{"formula": "ordered Cs0.625Na0.375Br", "sg": "Pmmm, No. 47", "case": "gap: G0W0, wavelength: 589, thickness: 500", "xc": "an independent-particle absorption spectrum (r²SCAN+rVV10, shifted to G0W0's gap)", "calculated absorption onset relative to the band gap [eV]": 0.12, "real part of the complex refractive index at 589 nm": 1.61, "optical anisotropy Δn (589 nm)": 0.002}
{"formula": "Na5Co2F12", "sg": "P1, No. 1", "case": "gap: own, wavelength: 589, thickness: 500", "xc": "r²SCAN+U", "calculated absorption onset relative to the band gap [eV]": 0.13, "calculated Kane energy E_P of the lowest direct interband transition [eV]": 0.00, "α(589 nm) [per μm]": 0.00, "photovoltaic efficiency limit for an absorber thickness of 500 nm [%]": 12.7, "real part of the complex refractive index at 589 nm": 1.66, "optical anisotropy Δn (589 nm)": 0.083}
{"formula": "Rb2TeSe4", "sg": "C2/m, No. 12", "case": "gap: G0W0, wavelength: 589, thickness: 500", "xc": "an independent-particle absorption spectrum (r²SCAN+rVV10, shifted to G0W0's gap)", "calculated absorption onset relative to the band gap [eV]": 0.12, "real part of the complex refractive index at 589 nm": 3.35, "optical anisotropy Δn (589 nm)": 0.375}
{"formula": "AgMnF3", "sg": "Cmcm, No. 63", "case": "gap: HSE06, wavelength: 589, thickness: 500", "xc": "an independent-particle absorption spectrum (r²SCAN+U, shifted to HSE06's gap)", "calculated absorption onset relative to the band gap [eV]": 0.69, "spread in the absorption edge across light polarizations [eV]": 0.60, "α(589 nm) [per μm]": 0.00, "photovoltaic efficiency limit for an absorber thickness of 500 nm [%]": 2.1, "real part of the complex refractive index at 589 nm": 1.69, "optical anisotropy Δn (589 nm)": 0.042}
{"formula": "NaBO2", "sg": "R-3c", "case": "gap: HSE06, wavelength: 589, thickness: 500", "xc": "an independent-particle absorption spectrum (r²SCAN, shifted to HSE06's gap)", "calculated absorption onset relative to the band gap [eV]": 0.88, "real part of the complex refractive index at 589 nm": 1.55, "optical anisotropy Δn (589 nm)": 0.101, "measured": "refractive index 1.461 (at 589 nm, least principal value)"}
{"formula": "HfTi2N3Br3", "sg": "Pmmn", "case": "gap: HSE06, wavelength: 589, thickness: 500", "xc": "an independent-particle absorption spectrum (PBE, shifted to HSE06's gap)", "calculated absorption onset relative to the band gap [eV]": 0.02, "spread in the absorption edge across light polarizations [eV]": 1.78, "α(589 nm) [per μm]": 5.87, "photovoltaic efficiency limit for an absorber thickness of 500 nm [%]": 31.0}
{"formula": "CsAuTe", "sg": "Pmma", "case": "gap: HSE06, wavelength: 589, thickness: 500", "xc": "an independent-particle absorption spectrum (r²SCAN+rVV10, shifted to HSE06's gap)", "calculated absorption onset relative to the band gap [eV]": 0.52, "spread in the absorption edge across light polarizations [eV]": 0.75, "α(589 nm) [per μm]": 0.08, "photovoltaic efficiency limit for an absorber thickness of 500 nm [%]": 13.1, "real part of the complex refractive index at 589 nm": 2.80, "optical anisotropy Δn (589 nm)": 1.066}
{"formula": "CdSnSeBr2", "sg": "Cmcm, No. 63", "case": "gap: G0W0, wavelength: 589, thickness: 500", "xc": "an independent-particle absorption spectrum (r²SCAN+rVV10, shifted to G0W0's gap)", "calculated absorption onset relative to the band gap [eV]": 0.18, "spread in the absorption edge across light polarizations [eV]": 0.14, "α(589 nm) [per μm]": 0.00, "photovoltaic efficiency limit for an absorber thickness of 500 nm [%]": 1.4, "real part of the complex refractive index at 589 nm": 2.54, "optical anisotropy Δn (589 nm)": 0.091}